Computed values

Within DLPNO-CCSD(T)/CBS//B3LYP-D4 plus ωB97M-V/SMD solvation, the aqueous reaction HCl + Y(OH)2(OYF2(H2O))(H2O) → YF2Cl(H2O) + Y(OH)3(H2O) (undissociated molecules at 1 mol/L in pure water, no explicit solvent) (remark: checked against only a few measurements) is found to have a change in Gibbs energy on reaction at 25 °C of -37.9 kJ/mol.
A Ga atom (bonded to 6 O; 3.84 Å from the defect) at an O vacancy (charge 0; the missing O was bonded to 3 Ga; nearest metals Ga at 1.6 Å, Ga at 1.6 Å, Ga at 2.3 Å, Ga at 3.3 Å and Ga at 3.7 Å) in a-Ga-Zn-O (cation ratio Ga:Zn = 5:1) was studied in r2SCAN (remark: not checked against measurements; a learned potential made the glass; with the core hole its sign may differ), where its initial-state contribution to the Ga 1s binding energy shift from the average over Ga atoms in the defect-free film equals -0.22 eV and its ΔE_B(Ga 1s, initial state) with respect to the same site in the defect-free cell equals 0.00 eV.
Within r2SCAN, t-Hf₀.₅Zr₀.₅O₂ (space group P42/nmc) co-doped with 6.25% La and 6.25% Al on cation sites plus 3.12% compensating V_O per O site (stress-free, one quasi-random Hf14Zr14La2Al2O62 cell) (remark: the same calculation in r2SCAN+rVV10 missed its lab check; the tetragonal cell is distorted, and is tetragonal only on average) is found to have a tr(ε^S)/3 (static, relative) of 30.4, an ε_min^S (static, smallest principal value) of 25.3, an intermediate principal clamped static permittivity ε^S of 31.9 and a largest principal static dielectric constant at fixed strain of 34.0.
Within HSE06-D3(BJ)//r2SCAN+rVV10, the reaction O-H* + MoCl5 → O-MoCl4* + HCl at a full inhibitor layer of butylphosphonic acid (bound by BuPO3H2 + OH* → PC4H10O3* + H2O; 5.4 per nm²), less one molecule per cell, on amorphous Al2O3 with 7.2 OH per nm² (1.11 nm² cell) (remark: not checked against measurements; one patch of a glass that a learned potential made; the reference layer relaxed to a lower form; the slab has a lower form) is found to have a ΔE_rxn (separated reactants → separated products) of -0.17 eV.
Within a collision-limit estimate on PBE0-D3(BJ) with Lindemann falloff, the gas-phase reaction NbCl5 → NbCl4 + Cl (remark: not checked against measurements) is found to have a log10 of the upper limit to the rate constant in s⁻¹ at 300 °C in 100 Pa of N₂ of -8.3.
Within r2SCAN, a lanthanum substitutional (LaNb) in Nb (niobium) in Im3̄m is found to have a relaxation volume in a 216-site supercell of 8.9 Å³, a distance from the point-defect atom to the closest niobium atom of 2.96 angstrom and a Bader charge on the La point-defect atom of 0.17 e.
Within rev-vdW-DF2, the elementary step acac* + NH₃* -> Hacac* + NH₂* on the Mo(110) surface (Hacac: acetylacetone (enol), acac: acetylacetonate) (remark: not checked against measurements) is found to have a reaction energy at infinite separation of the adsorbed species of 0.41 eV.
Within PBE0-D3(BJ), the gas-phase reaction Pt(dmp)2 → Pt(dmp) + dmp (dmp: 3-dimethylaminopropyl) (remark: not checked against measurements) is found to have a ΔH_diss(298 K) of the bond of 407.9 kJ/mol and a reaction entropy at 298 K and 1 bar of 257 J/(mol K).